Formula	Symmetry	Case	Method	Result
CoHf2N2	I4/mmm	-	DFT-r2SCAN	V/N 12 A^3/atom
Fr2SiS3	P42/m	-	r2SCANh	calculated minimum direct band gap 3.64 eV; ρ_calc 4.22 g/cm^3; E_compound − E_competing phases 25 meV per atom
trigonal Nd2O2(CN2)	P-3m1	-	r2SCAN+rVV10	V/N 16 A^3/atom
tetragonal Mn2FeIrAs2	P-4m2	-	DFT-r2SCAN	heat of formation -0.3 eV per atom
FeVO3	Cc	-	r2SCAN+U	calculated electronic band gap 0.5 eV
orthorhombic V4TeS8Br4	Pmmn	-	r2SCAN+rVV10	net magnetization 0.0 μ_B/atom
corderoite (Hg3S2Cl2)	-	-	DFT-r2SCAN	shear elastic modulus 5 GPa; Young's modulus (Y) 14 GPa
KN3	R-3m	-	DFT-HSE06	net magnetization 0.0 μ_B/atom
trigonal CaGa2Te2Br2	P3m1	non-spin-polarized	r2SCAN+rVV10	ρ_calc 4.52 g/cm^3; E_coh 3.54 eV per atom
GdTh2SbAs2	P63/mmc	-	r2SCAN+rVV10	calculated electronic band gap 0.0 eV
tetragonal CuPN2	I-42d	-	DFT-r2SCAN	ρ_calc 5.31 g/cm^3; E_compound − E_competing phases 26 meV per atom
Rb2LiYBr6 elpasolite	-	-	DFT-r2SCAN	B_0 20 GPa